Calculated properties

Co₅Ag₃ in No. 25
functional: mTASK
near-Fermi-level density of states (DOS, window half-width ≈ 0.2 eV): 0.571 states/eV per atom
spin polarization P close to the Fermi level: -61.26 %
maximum site-projected spin moment: 2.129 μB

fcc Ti
functional: DFT-r2SCAN
near-Fermi-level density of states (DOS, window half-width ≈ 0.2 eV): 1.561 states/eV per atom
average band velocity magnitude at EF: 3.483 10⁵ m/s

PdNiPt₂Zr₄ in No. 6, (001) plane strained biaxially by +1.6%
functional: DFT-PBEsol
near-Fermi-level density of states (DOS, window half-width ≈ 0.2 eV): 0.798 states/eV per atom
E(ε) − E(0): 4.429 meV per atom
average in-plane normal stress (+ tensile, − compressive): 2.376 GPa

LiTiPb2O6 in R3
functional: DFT-PBEsol
near-Fermi-level density of states (DOS, window half-width ≈ 0.2 eV): 0.280 states/eV per atom